Q: What does PBEsol give for zirconium titanate (No. 8) (-1.6% uniaxial strain along [010])?
A: The first-shell O bond distance (max.) is 2.290 Å and the mean transverse strain ε_trans is 0.445 %.